Calculations on an extra Sc atom in porous organosilicate dielectric (SiCOH) with 2 CH3 : 3 Si (total cell charge 0, mean over cells of the lowest-energy site) with PBEsol on r²SCAN geometries (remark: not checked against measurements; the glass is a bond-switching model) yield an E_sol (ref. bulk Sc) of 1.15 eV and an E_sol vs. isolated Sc atom of -3.38 eV. With optB86b-vdW on r²SCAN geometries, we obtain for Bi(Mo) in MoP (P-6m2) (remark: not checked against measurements) a defect formation energy of dissolved Bi, chemical potentials fixed by bulk Bi and bulk Mo of 5.79 eV. Calculations on an added V atom in a-TaB2 (initial guess: largest voids, structure relaxed, mean across sites) with DFT-r2SCAN (remark: not checked against measurements; a learned potential made the glass) yield an E_sol (ref. bulk V) of -0.76 eV. Calculations on an Ir atom inserted into amorphous Zn2SiO4 (charge state +2, E_F at midgap, averaged over the lowest-energy site of each cell) with HSE06 on r²SCAN geometries (remark: not checked against measurements; a learned potential made the glass) yield an E_sol vs. isolated Ir atom of -4.94 eV. Calculations on B(i) in Ti5Si3 (P6_3/mcm) (B at the most stable site, with 6 Ti neighbors, α-rhombohedral boron reference) with PBEsol on rescaled r²SCAN geometries (remark: not checked against measurements) yield an energy of solution ΔE_sol (ZPE not included) of -1.12 eV. Calculations on Cd on Si's site in RhSi (Pnma) with PBEsol on r²SCAN geometries (remark: not checked against measurements) yield a defect formation energy of dissolved Cd, chemical potentials fixed by bulk Cd and bulk Si of 2.79 eV. Calculations on Rh(Si) in TiSi (Pnma) (chemical potentials bounded by the elemental phases or spontaneous vacancy formation, competing compounds not considered) with optB86b-vdW on r²SCAN geometries (remark: not checked against measurements) yield a solution energy of Rh under Ti-rich conditions, relative to bulk Rh of -0.56 eV and a solution energy of Rh under Si-rich conditions, relative to bulk Rh of 0.99 eV. Calculations on an Ir atom inserted into amorphous CaMgSi2O6 (charge state +3, E_F at midgap, averaged over the lowest-energy site of each cell) with DD-PBE0 on r²SCAN geometries (remark: not checked against measurements; a learned potential made the glass) yield an E_sol vs. isolated Ir atom of -2.91 eV. With RPBE on r²SCAN geometries, we obtain for Mg on V's site in VN (P-6m2) (remark: not checked against measurements; a structure wasn't relaxed in its final electronic state) a defect formation energy of dissolved Mg, chemical potentials fixed by bulk Mg and bulk V of 2.98 eV. Calculations on Ir(Al) in TiAlN2 (I4_1/amd) (alloy with ordered site occupancies) with DFT-r2SCAN (remark: not checked against measurements) yield a defect formation energy of dissolved Ir, chemical potentials fixed by bulk Ir and bulk Al of 5.05 eV. Calculations on Hf(Sc) in ScAl (Pm-3m) (chemical potentials bounded by the elemental phases or spontaneous vacancy formation, competing compounds not considered) with RPBE on r²SCAN geometries (remark: not checked against measurements) yield a solution energy of Hf under Sc-rich conditions, relative to bulk Hf of 0.47 eV and a solution energy of Hf under Al-rich conditions, relative to bulk Hf of -0.40 eV. Calculations on vanadium on the molybdenum site in MoSi2 (I4/mmm) (chemical potentials bounded by the elemental phases or spontaneous vacancy formation, competing compounds not considered) with optB86b-vdW on r²SCAN geometries (remark: not checked against measurements; may not be converged with the cell's size) yield a solution energy of V under Mo-rich conditions, relative to bulk V of 0.13 eV and a solution energy of V under Si-rich conditions, relative to bulk V of -1.25 eV. Calculations on an extra Mo atom in amorphous Na2Si2O5 (charge +3, Fermi level at mid-gap, mean over cells' lowest sites) with DD-PBE0 on r²SCAN geometries (remark: not checked against measurements; a learned potential made the glass) yield an E_sol vs. isolated Mo atom of -4.46 eV. Calculations on Co on B's site in HfB2 (P6/mmm) (rich limits set by the pure elements or spontaneous vacancies, ignoring other compounds) with DFT-r2SCAN (remark: not checked against measurements; may not be converged with the cell's size) yield a solution energy of Co under Hf-rich conditions, relative to bulk Co of 1.24 eV and a solution energy of Co under B-rich conditions, relative to bulk Co of 2.84 eV. With RPBE on r²SCAN geometries, we obtain for Mg(Ir) in IrO2 (P4_2/mnm) (chemical potentials bounded by the elemental phases or spontaneous vacancy formation, competing compounds not considered) (remark: not checked against measurements) a solution energy of Mg under Ir-rich conditions, relative to bulk Mg of -4.15 eV and a solution energy of Mg under O-rich conditions, relative to bulk Mg of -5.98 eV. With PBEsol on r²SCAN geometries, we obtain for interstitial Cr in ZrN (Fm-3m) (remark: not checked against measurements) a dissolution energy of Cr, referenced to bulk Cr of 7.41 eV. Calculations on Mo(Si) in Pd2Si (P-62m) (most favorable crystallographically distinct site) with DFT-r2SCAN (remark: not checked against measurements) yield a defect formation energy of dissolved Mo, chemical potentials fixed by bulk Mo and bulk Si of 3.50 eV. Calculations on an K atom inserted into amorphous HfAl2O5 (charge state +1, E_F at midgap, averaged over the lowest-energy site of each cell) with DD-PBE0 on r²SCAN geometries (remark: not checked against measurements; a learned potential made the glass; the glass settled further in some cells) yield an E_sol vs. isolated K atom of -2.25 eV. Calculations on an extra Sc atom in hydrogenated amorphous silicon carbide (SiC:H) with 42% H (charge +1, Fermi level at mid-gap, mean over cells' lowest sites) with r²SCAN+rVV10 on r²SCAN geometries (remark: not checked against measurements; the glass is a bond-switching model; the glass settled further in some cells) yield an E_sol (ref. bulk Sc) of 0.26 eV and an E_sol vs. isolated Sc atom of -3.93 eV. With RPBE on rescaled r²SCAN geometries, we obtain for P bound to the N vacancy in Ti2N (P4_2/mnm) (P neighboring 6 Ti, incl. N vacancy formation, μ_P from P2(g), μ_N from pure N) (remark: not checked against measurements) an energy of solution ΔE_sol (ZPE not included) of 1.90 eV and a solution energy with zero-point vibrational energy (ZPVE) evaluated at the r2SCAN level of 1.96 eV. Calculations on Cr(Ta) in TaSi2 (P6_222) with RPBE on r²SCAN geometries (remark: not checked against measurements) yield a defect formation energy of dissolved Cr, chemical potentials fixed by bulk Cr and bulk Ta of 1.03 eV. With HSE06 on r²SCAN geometries, we obtain for an extra Pt atom in amorphous Al2O3 (charge +1, Fermi level at mid-gap, mean over cells' lowest sites) (remark: not checked against measurements; a learned potential made the glass) an E_sol vs. isolated Pt atom of -1.80 eV. With RPBE on rescaled r²SCAN geometries, we obtain for Cl bound to the Zr vacancy in ZrB2 (P6/mmm) (Cl with 4 B and 2 Zr neighbors, including Zr vacancy formation, chemical potentials from gaseous Cl2 for Cl and the pure element for Zr) (remark: not checked against measurements) an energy of solution ΔE_sol (ZPE not included) of 9.03 eV and a solution energy with zero-point vibrational energy (ZPVE) evaluated at the r2SCAN level of 9.07 eV. With DFT-r2SCAN, we obtain for Mn(N) in TiTaN2 (I4_1/amd) (alloy with ordered site occupancies) (remark: not checked against measurements) a solution energy of Mn relative to bulk Mn and N2 of 6.38 eV.